When a Ga atom (bonded to 4 O; 2.87 Å from the defect) at interstitial H (charge -1; as H on metal; nearest metals In at 1.8 Å, Ga at 2.7 Å, Zn at 2.9 Å, Ga at 2.9 Å and In at 2.9 Å) in a-InGaZnO<sub>4</sub> cooled at a rate of 3 × 10¹² K/s is calculated with r2SCAN (remark: such values missed their lab check; a learned potential made the glass; usually not the lowest form at this charge; includes a lasting rearrangement of the glass), the quadrupole coupling C_Q of ⁷¹Ga is 10.9 MHz and the field-gradient asymmetry η is 0.59.